Rb5NbS4Cl2 (space group Amm2) by r2SCAN+rVV10 -> average electron effective mass 2.20 m0
CdC6O4Cl2·3H2O (space group C2/c) by r2SCAN+rVV10 -> average electron effective mass 5.10 m0
barium zinc fluoride (BaZnF$_4$) (space group No. 140) by r2SCAN -> average electron effective mass 0.60 m0
strontium magnesium tungstate (Sr$_2$MgWO$_6$) (space group No. 12) by r2SCAN -> average electron effective mass 1.30 m0
MnV2TeO7 (space group P-1) by r2SCAN+U -> average electron effective mass 13.00 m0
strontium silver titanium oxide SrAg$_3$Ti$_4$O$_{12}$ (space group No. 204) by r2SCAN -> average electron effective mass 1.60 m0
RbBi(SCN)4 (space group P21212) by r2SCAN -> average electron effective mass 1.60 m0
C$_{24}$H$_{38}$Cu$_4$I$_6$N$_4$O$_4$ (space group No. 2) by r2SCAN+rVV10 -> average electron effective mass 38.00 m0